amorphous Al65Si35 oxynitride with 34% N; a learned potential; volumetric mass density 2.878 g/cm3; atomic density (N) 85.468 atoms/nm³; cation coordination number (average) 4.199
amorphous Ti52Cu30Ir13Co5; r²SCAN (remark: a learned potential made the glass; some cells are partly ordered); density d 8.10 g/cm3
amorphous (Ti$_{0.7}$Te$_{0.3}$)O$_2$; r²SCAN+rVV10 (remark: a learned potential made the glass); volumetric mass density 4.482 g/cm3; Young's modulus of elasticity 79.173 GPa; avg. CN of cations 5.065; bond length (mean) 1.935 Å; ΔE$_f$ -2.623 eV/atom
amorphous germanium-tellurium-sulfur (28 at.% Ge, 47 at.% Te and 25 at.% S); r²SCAN+rVV10 (remark: a learned potential made the glass); volumetric mass density 4.634 g/cm3; Young's modulus of elasticity 20.724 GPa; mean number of nearest neighbours 2.573; bond length (mean) 2.508 Å; ΔE$_f$ -0.067 eV/atom
amorphous Si80Al14Ti6 oxynitride with 30% N; a learned potential; volumetric mass density 2.615 g/cm3; atomic density (N) 76.732 atoms/nm³; cation coordination number (average) 4.058
amorphous (Al$_{0.76}$La$_{0.24}$)$_2$O$_3$; r²SCAN+rVV10 (remark: a learned potential made the glass); volumetric mass density 4.124 g/cm3; Young's modulus of elasticity 114.880 GPa; avg. CN of cations 5.079; bond length (mean) 2.043 Å; ΔE$_f$ -3.373 eV/atom
amorphous Al/Ta-doped SiO$_2$ (17 cation % Al and 5 cation % Ta); a learned potential; volumetric mass density 2.510 g/cm3; atomic density (N) 66.675 atoms/nm³; cation coordination number (average) 4.059
amorphous iron-tungsten-boron (71 at.% Fe, 10 at.% W and 19 at.% B); r²SCAN (remark: a learned potential made the glass); volumetric mass density 9.035 g/cm3; mean number of nearest neighbours 12.31; bond length (mean) 2.503 Å; ΔE$_f$ 0.102 eV/atom
amorphous La-doped SiO$_2$ (13 cation % La); r²SCAN+rVV10 (remark: a learned potential made the glass); volumetric mass density 2.808 g/cm3; Young's modulus of elasticity 68.132 GPa; avg. CN of cations 4.271; bond length (mean) 1.777 Å; ΔE$_f$ -3.071 eV/atom
amorphous In64Sn31Zn5 oxide; r²SCAN+rVV10 (remark: a learned potential made the glass); volumetric mass density 6.737 g/cm3; Young's modulus of elasticity 106.682 GPa; avg. CN of cations 5.698; bond length (mean) 2.127 Å; ΔE$_f$ -1.762 eV/atom
amorphous Zn42Ga30Sn14W14 oxide; r²SCAN+rVV10 (remark: a learned potential made the glass); density d 5.97 g/cm3
amorphous Zr74Hf20Si6 oxide; r²SCAN+rVV10 (remark: a learned potential made the glass); volumetric mass density 6.127 g/cm3; Young's modulus of elasticity 136.993 GPa; avg. CN of cations 6.384; bond length (mean) 2.107 Å; ΔE$_f$ -3.625 eV/atom
amorphous B-Ca-Al-O (cation ratio B:Ca:Al = 69:17:14); r²SCAN+rVV10 (remark: a learned potential made the glass); volumetric mass density 2.395 g/cm3; Young's modulus of elasticity 56.178 GPa; avg. CN of cations 3.878; bond length (mean) 1.748 Å; ΔE$_f$ -2.796 eV/atom
amorphous calcium-zirconium-magnesium-boron (68 at.% Ca, 20 at.% Zr, 5 at.% Mg and 7 at.% B); r²SCAN (remark: a learned potential made the glass; the alloy has partly unmixed); density d 2.21 g/cm3
amorphous Si-Zn-B-O (cation ratio Si:Zn:B = 59:26:15); r²SCAN+rVV10 (remark: a learned potential made the glass); volumetric mass density 2.791 g/cm3; Young's modulus of elasticity 62.894 GPa; avg. CN of cations 3.922; bond length (mean) 1.699 Å; ΔE$_f$ -2.607 eV/atom
amorphous W57N28P15; r²SCAN (remark: a learned potential made the glass); volumetric mass density 13.874 g/cm3; mean number of nearest neighbours 8.867; bond length (mean) 2.599 Å; ΔE$_f$ -0.024 eV/atom
amorphous Zr-Y-O (cation ratio Zr:Y = 64:36); r²SCAN+rVV10 (remark: a learned potential made the glass); density d 5.45 g/cm3
amorphous Hf-Al-O (cation ratio Hf:Al = 73:27); r²SCAN+rVV10 (remark: a learned potential made the glass); density d 8.13 g/cm3
amorphous iron-cobalt-nickel-zirconium (30 at.% Fe, 28 at.% Co, 22 at.% Ni and 20 at.% Zr); r²SCAN (remark: a learned potential made the glass); density d 7.99 g/cm3
amorphous germanium-antimony-selenium (14 at.% Ge, 40 at.% Sb and 46 at.% Se); r²SCAN+rVV10 (remark: a learned potential made the glass); volumetric mass density 5.204 g/cm3; Young's modulus of elasticity 23.600 GPa; mean number of nearest neighbours 2.753; bond length (mean) 2.633 Å; ΔE$_f$ -0.106 eV/atom
amorphous Sb$_3$Se$_2$; r²SCAN+rVV10 (remark: a learned potential made the glass); volumetric mass density 5.696 g/cm3; Young's modulus of elasticity 26.465 GPa; mean number of nearest neighbours 2.750; bond length (mean) 2.760 Å; ΔE$_f$ -0.065 eV/atom
amorphous Hf-Al-La-Zr-O (cation ratio Hf:Al:La:Zr = 42:25:21:12); r²SCAN+rVV10 (remark: a learned potential made the glass); density d 6.94 g/cm3
amorphous Ta59Nb22Zr10Ga9 oxide; r²SCAN+rVV10 (remark: a learned potential made the glass); density d 6.37 g/cm3
amorphous Sb28Ge8Te64; r²SCAN+rVV10 (remark: a learned potential made the glass); volumetric mass density 5.775 g/cm3; Young's modulus of elasticity 21.865 GPa; mean number of nearest neighbours 2.676; bond length (mean) 2.853 Å; ΔE$_f$ 0.014 eV/atom
amorphous Ta65La35 oxide; r²SCAN+rVV10 (remark: a learned potential made the glass); density d 7.21 g/cm3
amorphous germanium-silicon-sulfur (30 at.% Ge, 16 at.% Si and 54 at.% S); a learned potential; volumetric mass density 2.659 g/cm3; atomic density (N) 36.732 atoms/nm³; mean number of nearest neighbours per atom 2.871
amorphous germanium-antimony-tellurium-selenium (46 at.% Ge, 22 at.% Sb, 15 at.% Te and 17 at.% Se); r²SCAN+rVV10 (remark: a learned potential made the glass); volumetric mass density 5.396 g/cm3; Young's modulus of elasticity 37.180 GPa; mean number of nearest neighbours 3.227; bond length (mean) 2.622 Å; ΔE$_f$ 0.043 eV/atom
amorphous La-Si-Al-Ta-O (cation ratio La:Si:Al:Ta = 37:34:19:10); a learned potential; volumetric mass density 4.697 g/cm3; atomic density (N) 69.679 atoms/nm³; cation coordination number (average) 5.475
amorphous La-Si-Zr-O (cation ratio La:Si:Zr = 66:19:15); r²SCAN+rVV10 (remark: a learned potential made the glass); density d 5.55 g/cm3
amorphous Co73P22Fe5; r²SCAN (remark: a learned potential made the glass); volumetric mass density 7.975 g/cm3; mean number of nearest neighbours 11.885; bond length (mean) 2.481 Å; ΔE$_f$ -0.131 eV/atom
amorphous cobalt-hafnium-zirconium (81 at.% Co, 10 at.% Hf and 9 at.% Zr); r²SCAN (remark: a learned potential made the glass); density d 9.54 g/cm3
amorphous Mg-doped SiO$_2$ (15 cation % Mg); a learned potential; volumetric mass density 2.268 g/cm3; atomic density (N) 68.141 atoms/nm³; cation coordination number (average) 4.079